Computed values

With r2SCAN+rVV10, we obtain for the coincidence interface of NiAl(110) with N-terminated wurtzite AlN(000-1) (coincidence-site match of 8:11 surface cells, θ = 12.4°, AlN strain 3.7%, -2.7%) (remark: not checked against measurements; an idealized interface; the partner is strained, as a thick film wouldn't be; a lower structure may exist; its electronic or magnetic state is unsure) a W_sep, cleavage plane in NiAl behind its interfacial layer of 3.85 J m-2.
With r²SCAN, we obtain for the coincidence interface of NiAl(110) with two sheets of graphene (9 surface cells on 20 of graphene, rotated 30°, with graphene strained by 0.8% and -1.2%) (remark: not checked against measurements; an idealized interface) a W_sep, cleavage plane in NiAl behind its interfacial layer of 3.67 J m-2.